DFT results

Compound, Space group, Case, Functional, Remark, Result, observed
barium hydride chloride (BaHCl), P4/nmm, "(100) face, d_slab = 8.7 Å", HSE06@PBE, -, ionization energy 5.57 eV, -
ilmenite-type magnesium metastannate(0001) surface, R-3, d_slab = 14.1 Å, DFT-LDA, -, ionization energy 6.19 eV, -
Cu2InGaO4(11-20) surface, P-3m1, d_slab = 6.3 Å, GGA-PBEsol, -, electron affinity 4.37 eV, -
InB2P2As, I-4m2, -, GGA-PBEsol, -, lattice constant a 3.488 Å; lattice constant c 15.91 Å, -
Ni2GeSi, Pmm2, "(110) surface, 11.4 Å film", GGA-PBEsol, doubtful: it includes the strain energy of another functional's geometry, surface energy 1.13 J/m2, -
Cs2YAgF6(110) surface, Fm-3m, d_slab = 10.0 Å, r2SCAN+D3(BJ), -, ionization energy 6.01 eV, -
CdZn5O6, P3m1, -, optB88-vdW, -, calculated widest gap near the Fermi level 0.313 eV; calculated gap between filled and empty levels 0.313 eV, -
beta-silicon nitride(0001) surface, P63/m, d_slab = 4.4 Å, GGA-PBE, -, electron affinity 4.62 eV, Si3N4 (amorphous): electron affinity 2.1 eV